NiAl(110) slab, Al/Ni-terminated, with adsorbed atomic Cl
functional: rev-vdW-DF2
minimum bond length from adsorbed-species chlorine to surface aluminum: 2.32 Å
minimum bond length from adsorbed-species chlorine to surface nickel: 2.52 Å

MoOCl4(ads) on bare α-phase Al2O3(0001), non-dissociative adsorption, θ = 0.73 nm⁻²
functional: r²SCAN+rVV10
remark: partly dissociated, with a bond stretched by over 18%; a bond of the surface opens
min. d(Cl–Al), adsorbate Cl to surface Al: 2.19 Å
min. d(O–Al), adsorbate O to surface Al: 1.93 Å
min. d(Mo–O), adsorbate Mo to surface O: 1.79 Å
maximum adsorption-induced Mo–Cl bond length change: 0.559 Å
maximum adsorption-induced Mo–O bond length change: 0.073 Å

Al(CH3)2Cl adsorbed on Al-terminated θ-CuAl2(001) precovered with 2.2 acac per nm², 1.83 nm² cell, acac: acetylacetonate
functional: rev-vdW-DF2
remark: the surface itself rearranges; the layer has a lower arrangement that the search missed
minimum bond length from adsorbed-species chlorine to surface aluminum: 2.54 Å
r_max(Al–C), adsorbate-internal bonds: 1.97 Å
Al-Cl bond length of the adsorbed species: 2.31 Å